Formula, Symmetry, System, Theory, Remark, CBM effective mass [m₀]
Al2GaB3N6, #8, "ε_[010] = -0.75%, uniaxial", PBE+D3(BJ), -, 0.58
Ga3Se2S, -, isolated sheet, PBEsol, -, 0.18
ZnMn2CdTe4, #6, -, PBE, doubtful: the gap is so narrow that the bands may be inverted, 0.95
ZnSn3O4, #12, -, LDA, -, 0.31
zirconium(IV) oxide (ZrO2), #29, "(001)-plane biaxial strain: +2%, cell clamped out of plane", r2SCAN, doubtful, 2.28
CdLi2SiTe4, #82, -, PW91, -, 0.60
HfZr2O6, C2, +1.2% uniaxial strain along [100], r2SCAN+rVV10, -, 0.62
Zn3MgO4, #156, "(0001)-plane biaxial strain: -3.6%, cell clamped out of plane", PBEsol, doubtful: the differences between the cells may be largely numerical noise or rounding, 0.22
ScKSiO4, #173, lattice parameters set to KAlSiO4 values, PBEsol, -, 0.56
Pb4SSe3, #25, -, LDA, doubtful: the gap is so narrow that the bands may be inverted, 0.12
T1-phase NaNbO3, Cmcm, "-4.5% biaxial strain in the (001) plane, other dimensions held", MS2, -, 0.44
stannic sulfide (SnS2), -, "isolated sheet, under an in-plane biaxial strain of +2%", PBE+D3, -, 0.37
MoWSe4, -, "isolated sheet, uniaxial Δa/a0 = +2.25% at fixed transverse dimensions, with a the shortest lattice vector", GLLB-SC, -, 0.40
HfZrSr2O6, #127, -, PBEsol, -, 0.67
ScGe2SbSe5, #156, -, LDA, doubtful, 0.55
Al3PAs2, #44, "ε_[010] = -1.5%, uniaxial", PBE, -, 0.33